Computed values

I-42d CuInS2(110)/F-43m AlP(110)
functional: r2SCAN+rVV10 with dielectric-dependent hybrid r2SCAN band edges
valence offset (film less substrate): 0.58 eV